First-principles data

r2SCAN+rVV10 predicts that a C atom (in C2F3O2; bonded to 2 O and C) of the adsorbed product of the step OH* + CF3COOH → O2CCF3* + H2O on hydroxylated cubic bixbyite In2O3(111) (3.4 bridging OH/nm²) (coverage 0.56 per nm²) (remark: the product may have lower forms) has a smallest bonded C–O distance of 1.24 angstrom, a length of the longest carbon–oxygen bond of 1.25 angstrom, a r(C-C) of 1.55 angstrom and a vertical distance above the highest heavy atom of the adsorbate-free surface of 1.0 angstrom.